[r²SCAN+rVV10] vitreous InGaZnO4, reaction Zn-O + CH3OH → Zn-OCH3 + H-O of one molecule with one Zn-O bond, at one 2.05 Å bond picked for a low transition state, with the attacked Zn bonded to 4 O, and the leaving O to 2 Ga and 2 Zn at angles of 99°, 113° and 126° to the bond, in the product (remark: a learned potential made the glass; other bonds change too; the molecule falls apart with no barrier): Zn(attacked)–O(leaving) distance = 3.06 Å, distance between the attacked Zn and the O of the molecule = 1.88 Å, distance between the attacking molecule's oxygen and the transferring hydrogen = 1.54 Å, O(leaving)–H(transferred) distance = 1.01 Å